formula  space group  theory  result
ordered ScSe0.2S0.8  R-3m  DFT (r2SCAN)  Sc RMS displacement per axis at 298 K 0.092 angstrom; Se RMS displacement per axis at 298 K 0.077 angstrom; S RMS displacement per axis at 298 K 0.076 angstrom
BaFeN2 (barium iron nitride)  Cmce  DFT (r2SCAN)  Ba RMS displacement per axis at 298 K 0.097 angstrom; Fe RMS displacement per axis at 298 K 0.080 angstrom; N RMS displacement per axis at 298 K 0.107 angstrom
Sr2Cu2ZrS5 (strontium copper zirconium sulfide)  C2/m  DFT (r2SCAN)  Sr RMS displacement per axis at 298 K 0.114 angstrom; Cu RMS displacement per axis at 298 K 0.112 angstrom; Zr RMS displacement per axis at 298 K 0.091 angstrom; S RMS displacement per axis at 298 K 0.092 angstrom
K3MnCrO8 (potassium manganese chromium oxide)  R3m  DFT (r2SCAN)  K RMS displacement per axis at 298 K 0.155 angstrom; Mn RMS displacement per axis at 298 K 0.122 angstrom; Cr RMS displacement per axis at 298 K 0.111 angstrom; O RMS displacement per axis at 298 K 0.169 angstrom
PdAuTeO6  C2/c  DFT (r2SCAN)  Pd RMS displacement per axis at 298 K 0.065 angstrom; Au RMS displacement per axis at 298 K 0.072 angstrom; Te RMS displacement per axis at 298 K 0.065 angstrom; O RMS displacement per axis at 298 K 0.087 angstrom
SrCaCoF7  Pnma  r2SCAN+U  Sr RMS displacement per axis at 298 K 0.101 angstrom; Ca RMS displacement per axis at 298 K 0.092 angstrom; Co RMS displacement per axis at 298 K 0.085 angstrom; F RMS displacement per axis at 298 K 0.133 angstrom
Ca2N (dicalcium nitride)  R-3m  r2SCAN+rVV10  Ca RMS displacement per axis at 298 K 0.100 angstrom; N RMS displacement per axis at 298 K 0.102 angstrom
B2 Fe4 Mn1 Si1  I4/mcm  DFT (r2SCAN)  Mn RMS displacement per axis at 298 K 0.055 angstrom; Fe RMS displacement per axis at 298 K 0.062 angstrom; Si RMS displacement per axis at 298 K 0.060 angstrom; B RMS displacement per axis at 298 K 0.068 angstrom
Na4BiIn3S8 (sodium bismuth indium sulfide)  R-3m  DFT (r2SCAN)  Na RMS displacement per axis at 298 K 0.135 angstrom; Bi RMS displacement per axis at 298 K 0.091 angstrom; In RMS displacement per axis at 298 K 0.097 angstrom; S RMS displacement per axis at 298 K 0.097 angstrom
ekanite (Ca2ThSi8O20)  -  DFT (r2SCAN)  Ca RMS displacement per axis at 298 K 0.095 angstrom; Th RMS displacement per axis at 298 K 0.064 angstrom; Si RMS displacement per axis at 298 K 0.073 angstrom; O RMS displacement per axis at 298 K 0.115 angstrom
Ca2 N1 P1 Zn1  P2_1/m  DFT (r2SCAN)  Ca RMS displacement per axis at 298 K 0.088 angstrom; Zn RMS displacement per axis at 298 K 0.089 angstrom; P RMS displacement per axis at 298 K 0.091 angstrom; N RMS displacement per axis at 298 K 0.086 angstrom
Bi12SnO20 (bismuth tin oxide)  I23  DFT (r2SCAN)  Bi RMS displacement per axis at 298 K 0.094 angstrom; Sn RMS displacement per axis at 298 K 0.085 angstrom; O RMS displacement per axis at 298 K 0.110 angstrom
fcc Ir  Fm-3m  DFT (r2SCAN)  Ir RMS displacement per axis at 298 K 0.047 angstrom
MnSc2S4 (manganese scandium sulfide)  C2/m  DFT (r2SCAN)  Mn RMS displacement per axis at 298 K 0.108 angstrom; Sc RMS displacement per axis at 298 K 0.085 angstrom; S RMS displacement per axis at 298 K 0.085 angstrom
Ba1 O6 Te1 Ti1  P-31c  DFT (r2SCAN)  Ba RMS displacement per axis at 298 K 0.099 angstrom; Ti RMS displacement per axis at 298 K 0.085 angstrom; Te RMS displacement per axis at 298 K 0.073 angstrom; O RMS displacement per axis at 298 K 0.098 angstrom
Li5ReO6 (lithium rhenium oxide)  C2/m  DFT (r2SCAN)  Li RMS displacement per axis at 298 K 0.119 angstrom; Re RMS displacement per axis at 298 K 0.059 angstrom; O RMS displacement per axis at 298 K 0.076 angstrom